Computed values

- (101) surface of α-cristobalite SiO2 with a single-silanol density of 4.9 nm⁻², etch step (*O)SiCl3 + HF(g) → *OH + SiCl3F(g) (HF breaking the last Si-O back bond; once the site has reacted with 2 HCl), cell area 1.63 nm²: transition-state theory on r2SCAN+rVV10 (remark: this method missed its lab check on barriers) log10 of the forward rate per vacant site (s⁻¹) from the gas at a reactant partial pressure of 1 Torr and 250 °C -6.2, log10 of the forward rate per vacant site (s⁻¹) from the gas at a reactant partial pressure of 1 Torr and 600 °C -2.8, log₁₀[k(25 °C)/s⁻¹] for reaction from the adsorbed complex -13.0, log₁₀[k(250 °C)/s⁻¹] for reaction from the adsorbed complex -1.9, log₁₀[k(600 °C)/s⁻¹] for reaction from the adsorbed complex 4.0